compound & system & theory & remark & result \\
\hline
gas-phase reaction YCl2(NHtBu) → YCl2 + NHtBu & - & a collision-limit estimate on CCSD(T)//PBE0-D3(BJ) & not checked against measurements & log10 of an upper bound on the high-pressure rate constant in s⁻¹ at 200 °C -25.1; log10 of an upper bound on the high-pressure rate constant in s⁻¹ at 300 °C -17.3; log10 of an upper bound on the high-pressure rate constant in s⁻¹ at 400 °C -11.8 \\
the gas-phase reaction MoF3(OH)2 → MoF3(OH) + OH & - & a collision-limit estimate on CCSD(T)//PBE0-D3(BJ) & not checked against measurements & log10 of an upper bound on the high-pressure rate constant in s⁻¹ at 200 °C -18.4; log10 of an upper bound on the high-pressure rate constant in s⁻¹ at 300 °C -11.9; log10 of an upper bound on the high-pressure rate constant in s⁻¹ at 400 °C -7.4 \\
gas-phase reaction Sn(iPrCp)2 → Sn(iPrCp) + iPrCp & - & a collision-limit estimate on r2SCAN-D4//PBE0-D3(BJ) & not checked against measurements & log10 of an upper bound on the high-pressure rate constant in s⁻¹ at 200 °C -6.1; log10 of an upper bound on the high-pressure rate constant in s⁻¹ at 300 °C -1.3; log10 of an upper bound on the high-pressure rate constant in s⁻¹ at 400 °C 2.1 \\
gas-phase reaction [Ti(OiPr)4]2 → 2 Ti(OiPr)4 & - & a collision-limit estimate on ωB97M-V//PBE0-D3(BJ) & not checked against measurements & log10 of an upper bound on the high-pressure rate constant in s⁻¹ at 200 °C 11.5 \\
gas-phase reaction AuCl(C2Me2) → AuCl + butyne & C2Me2: 2-butyne, butyne: 2-butyne & a collision-limit estimate on PBE0-D3(BJ) & not checked against measurements & log10 of an upper bound on the high-pressure rate constant in s⁻¹ at 200 °C -5.1; log10 of an upper bound on the high-pressure rate constant in s⁻¹ at 300 °C -1.2; log10 of an upper bound on the high-pressure rate constant in s⁻¹ at 400 °C 1.5 \\
gas-phase reaction Si(OMe)3(iPr-amd) → Si(OMe)3 + iPr-amd & iPr-amd: N,N'-diisopropylacetamidinato & a collision-limit estimate on PBE0-D3(BJ) & not checked against measurements & log10 of an upper bound on the high-pressure rate constant in s⁻¹ at 200 °C -22.9; log10 of an upper bound on the high-pressure rate constant in s⁻¹ at 300 °C -15.1; log10 of an upper bound on the high-pressure rate constant in s⁻¹ at 400 °C -9.7 \\
gas-phase reaction MoO2(Me-amd)2 → MoO(Me-amd)2 + O & Me-amd: N,N'-dimethylacetamidinato & a collision-limit estimate on ωB97M(2)//PBE0-D3(BJ) & not checked against measurements & log10 of an upper bound on the high-pressure rate constant in s⁻¹ at 200 °C -39.0; log10 of an upper bound on the high-pressure rate constant in s⁻¹ at 300 °C -29.3; log10 of an upper bound on the high-pressure rate constant in s⁻¹ at 400 °C -22.5 \\
gas-phase reaction TaCl4(dmae) → TaCl4 + dmae & dmae: 2-dimethylaminoethoxo & a collision-limit estimate on PBE0-D3(BJ) & not checked against measurements & log10 of an upper bound on the high-pressure rate constant in s⁻¹ at 200 °C -27.2; log10 of an upper bound on the high-pressure rate constant in s⁻¹ at 300 °C -18.7; log10 of an upper bound on the high-pressure rate constant in s⁻¹ at 400 °C -12.8 \\
the gas-phase reaction TiBr(OMe)3 → Ti(OMe)3 + Br & - & a collision-limit estimate on CCSD(T)//PBE0-D3(BJ) & not checked against measurements & log10 of an upper bound on the high-pressure rate constant in s⁻¹ at 200 °C -20.6; log10 of an upper bound on the high-pressure rate constant in s⁻¹ at 300 °C -13.7; log10 of an upper bound on the high-pressure rate constant in s⁻¹ at 400 °C -8.9 \\
the gas-phase reaction AlH2Br → AlH2 + Br & - & a collision-limit estimate on r2SCAN-D4//PBE0-D3(BJ) & not checked against measurements & log10 of an upper bound on the high-pressure rate constant in s⁻¹ at 200 °C -30.7; log10 of an upper bound on the high-pressure rate constant in s⁻¹ at 300 °C -22.5; log10 of an upper bound on the high-pressure rate constant in s⁻¹ at 400 °C -16.8 \\
gas-phase reaction BF3(OH2) → BF3 + H2O & - & a collision-limit estimate on CCSD(T)//PBE0-D3(BJ) & not checked against measurements; at the collision or kT/h limit & log10 of an upper bound on the high-pressure rate constant in s⁻¹ at 200 °C 13.0 \\
the gas-phase reaction Al(NH2)(NMe2)2 → Al(NH2)(NMe2) + NMe2 & - & a collision-limit estimate on ωB97M(2)//PBE0-D3(BJ) & not checked against measurements & log10 of an upper bound on the high-pressure rate constant in s⁻¹ at 200 °C -22.5; log10 of an upper bound on the high-pressure rate constant in s⁻¹ at 300 °C -15.1; log10 of an upper bound on the high-pressure rate constant in s⁻¹ at 400 °C -9.9 \\
the gas-phase reaction AuMe3(PMe3) → AuMe3 + PMe3 & - & a collision-limit estimate on PBE0-D3(BJ) & not checked against measurements & log10 of an upper bound on the high-pressure rate constant in s⁻¹ at 200 °C -1.0; log10 of an upper bound on the high-pressure rate constant in s⁻¹ at 300 °C 2.5; log10 of an upper bound on the high-pressure rate constant in s⁻¹ at 400 °C 4.9 \\
gas-phase reaction MoCl5(OEt) → MoCl5 + OEt & - & a collision-limit estimate on PBE0-D3(BJ) & not checked against measurements & log10 of an upper bound on the high-pressure rate constant in s⁻¹ at 200 °C 0.3; log10 of an upper bound on the high-pressure rate constant in s⁻¹ at 300 °C 3.8; log10 of an upper bound on the high-pressure rate constant in s⁻¹ at 400 °C 6.2 \\
the gas-phase reaction Cu(nacnac)(C2Me2) → Cu(nacnac) + butyne & C2Me2: 2-butyne, butyne: 2-butyne, nacnac: N,N'-dimethyl-2,4-pentanediiminato & a collision-limit estimate on PBE0-D3(BJ) & not checked against measurements & log10 of an upper bound on the high-pressure rate constant in s⁻¹ at 200 °C 5.1; log10 of an upper bound on the high-pressure rate constant in s⁻¹ at 300 °C 7.5; log10 of an upper bound on the high-pressure rate constant in s⁻¹ at 400 °C 9.1 \\
gas-phase reaction VCl3(OH) → VCl3 + OH & - & a collision-limit estimate on PBE0-D3(BJ) & not checked against measurements & log10 of an upper bound on the high-pressure rate constant in s⁻¹ at 200 °C -19.9; log10 of an upper bound on the high-pressure rate constant in s⁻¹ at 300 °C -13.4; log10 of an upper bound on the high-pressure rate constant in s⁻¹ at 400 °C -8.9 \\
gas-phase reaction La(OSiMe3)3 → La(OSiMe3)2 + OSiMe3 & - & a collision-limit estimate on CCSD(T)//PBE0-D3(BJ) & not checked against measurements & log10 of an upper bound on the high-pressure rate constant in s⁻¹ at 200 °C -38.7; log10 of an upper bound on the high-pressure rate constant in s⁻¹ at 300 °C -28.3; log10 of an upper bound on the high-pressure rate constant in s⁻¹ at 400 °C -21.1 \\
gas-phase reaction HfF(OMe)3 → Hf(OMe)3 + F & - & a collision-limit estimate on PBE0-D3(BJ) & not checked against measurements & log10 of an upper bound on the high-pressure rate constant in s⁻¹ at 200 °C -52.2; log10 of an upper bound on the high-pressure rate constant in s⁻¹ at 300 °C -39.7; log10 of an upper bound on the high-pressure rate constant in s⁻¹ at 400 °C -31.0 \\
gas-phase reaction ZrCl(OiPr)3 → ZrCl(OiPr)2 + OiPr & - & a collision-limit estimate on PBE0-D3(BJ) & not checked against measurements & log10 of an upper bound on the high-pressure rate constant in s⁻¹ at 200 °C -31.7; log10 of an upper bound on the high-pressure rate constant in s⁻¹ at 300 °C -22.6; log10 of an upper bound on the high-pressure rate constant in s⁻¹ at 400 °C -16.2 \\
gas-phase reaction GeHF3 → GeF3 + H & - & a collision-limit estimate on PBE0-D3(BJ) & not checked against measurements & log10 of an upper bound on the high-pressure rate constant in s⁻¹ at 200 °C -21.0; log10 of an upper bound on the high-pressure rate constant in s⁻¹ at 300 °C -14.4; log10 of an upper bound on the high-pressure rate constant in s⁻¹ at 400 °C -9.7 \\
gas-phase reaction Cu(EtCp) → Cu + EtCp & - & a collision-limit estimate on ωB97M-V//PBE0-D3(BJ) & not checked against measurements & log10 of an upper bound on the high-pressure rate constant in s⁻¹ at 200 °C -7.8; log10 of an upper bound on the high-pressure rate constant in s⁻¹ at 300 °C -3.5; log10 of an upper bound on the high-pressure rate constant in s⁻¹ at 400 °C -0.5 \\
gas-phase reaction TeH(hmds) → TeH + hmds & hmds: bis(trimethylsilyl)amido & a collision-limit estimate on PBE0-D3(BJ) & not checked against measurements; spin-orbit coupling is treated only roughly & log10 of an upper bound on the high-pressure rate constant in s⁻¹ at 200 °C -6.0; log10 of an upper bound on the high-pressure rate constant in s⁻¹ at 300 °C -1.7; log10 of an upper bound on the high-pressure rate constant in s⁻¹ at 400 °C 1.3 \\
gas-phase reaction [Cu(OH)]2 → 2 Cu(OH) & - & a collision-limit estimate on r2SCAN-D4//PBE0-D3(BJ) & not checked against measurements & log10 of an upper bound on the high-pressure rate constant in s⁻¹ at 200 °C -7.6; log10 of an upper bound on the high-pressure rate constant in s⁻¹ at 300 °C -3.4; log10 of an upper bound on the high-pressure rate constant in s⁻¹ at 400 °C -0.4 \\
gas-phase reaction ZrH3 → ZrH2 + H & - & a collision-limit estimate on r2SCAN-D4//PBE0-D3(BJ) & not checked against measurements; a ground state's spin is unsure & log10 of an upper bound on the high-pressure rate constant in s⁻¹ at 200 °C -16.0; log10 of an upper bound on the high-pressure rate constant in s⁻¹ at 300 °C -10.4; log10 of an upper bound on the high-pressure rate constant in s⁻¹ at 400 °C -6.5 \\
gas-phase reaction PtMe2(PMe3)2 → PtMe(PMe3)2 + Me & - & a collision-limit estimate on ωB97M-V//PBE0-D3(BJ) & not checked against measurements & log10 of an upper bound on the high-pressure rate constant in s⁻¹ at 200 °C -11.5; log10 of an upper bound on the high-pressure rate constant in s⁻¹ at 300 °C -6.1; log10 of an upper bound on the high-pressure rate constant in s⁻¹ at 400 °C -2.3 \\
the gas-phase reaction Mo(CF3)F5 → MoF5 + CF3 & - & a collision-limit estimate on PBE0-D3(BJ) & not checked against measurements; at the collision or kT/h limit & log10 of an upper bound on the high-pressure rate constant in s⁻¹ at 400 °C 13.1 \\
gas-phase reaction Mo(vtms)(CO)5 → Mo(CO)5 + SiMe3(vinyl) & vtms: vinyltrimethylsilane & a collision-limit estimate on CCSD(T)//PBE0-D3(BJ) & not checked against measurements & log10 of an upper bound on the high-pressure rate constant in s⁻¹ at 200 °C 5.2; log10 of an upper bound on the high-pressure rate constant in s⁻¹ at 300 °C 7.7; log10 of an upper bound on the high-pressure rate constant in s⁻¹ at 400 °C 9.5 \\
gas-phase reaction P(iBu)3 → P(iBu)2 + iBu & - & a collision-limit estimate on ωB97M(2)//PBE0-D3(BJ) & not checked against measurements & log10 of an upper bound on the high-pressure rate constant in s⁻¹ at 200 °C -12.4; log10 of an upper bound on the high-pressure rate constant in s⁻¹ at 300 °C -6.4; log10 of an upper bound on the high-pressure rate constant in s⁻¹ at 400 °C -2.3 \\
gas-phase reaction AgCl(OH2) → AgCl + H2O & - & a collision-limit estimate on ωB97M-V//PBE0-D3(BJ) & not checked against measurements & log10 of an upper bound on the high-pressure rate constant in s⁻¹ at 200 °C 8.6; log10 of an upper bound on the high-pressure rate constant in s⁻¹ at 300 °C 10.0; log10 of an upper bound on the high-pressure rate constant in s⁻¹ at 400 °C 10.9 \\
the gas-phase reaction ReCp(CO)2(PF3) → ReCp(CO)(PF3) + CO & - & a collision-limit estimate on CCSD(T)//PBE0-D3(BJ) & not checked against measurements & log10 of an upper bound on the high-pressure rate constant in s⁻¹ at 200 °C -13.2; log10 of an upper bound on the high-pressure rate constant in s⁻¹ at 300 °C -7.8; log10 of an upper bound on the high-pressure rate constant in s⁻¹ at 400 °C -4.0 \\
the gas-phase reaction TaFCl4 → TaCl4 + F & - & a collision-limit estimate on PBE0-D3(BJ) & not checked against measurements & log10 of an upper bound on the high-pressure rate constant in s⁻¹ at 200 °C -38.1; log10 of an upper bound on the high-pressure rate constant in s⁻¹ at 300 °C -28.5; log10 of an upper bound on the high-pressure rate constant in s⁻¹ at 400 °C -21.7 \\
gas-phase reaction GaF3(PMe3) → GaF3 + PMe3 & - & a collision-limit estimate on ωB97M-V//PBE0-D3(BJ) & not checked against measurements & log10 of an upper bound on the high-pressure rate constant in s⁻¹ at 200 °C 0.4; log10 of an upper bound on the high-pressure rate constant in s⁻¹ at 300 °C 3.4; log10 of an upper bound on the high-pressure rate constant in s⁻¹ at 400 °C 5.5 \\